Calculated properties

1. LiEu(SO₄)₂ [P4̄n2, tetragonal]: r²SCAN shifted to the HSE06 gap index of refraction at 589 nm for light polarized perpendicular to the c-axis 1.73, RI at 589 nm (along c) 1.62